Calculated properties

aluminum nitride, Pd atom occupying an Al lattice site (PdAl), charge state +1, S = 1, approximately C_3v symmetry by r²SCAN on HSE06 geometries => total spin population on the Al atoms 0.07 electrons, total spin population on the N atoms 1.13 electrons, total spin population on the Pd atoms 0.80 electrons
amorphous GeSe, reaction Ge-Ge + HCl → Ge-Cl + H-Ge of one molecule with one Ge-Ge bond, at one 2.52 Å bond picked as typical, with the attacked Ge bonded to 4 Ge, and the leaving Ge to 2 Se and 2 Ge at angles of 85°, 114° and 120° to the bond by PBE0-D3(BJ) on r²SCAN+rVV10 geometries (remark: the same calculation in r2SCAN+rVV10 missed its lab check on reaction energies; a learned potential made the glass; other bonds change too) => ΔrE relative to the infinitely separated molecule and glass, negative if exoergic 1.18 eV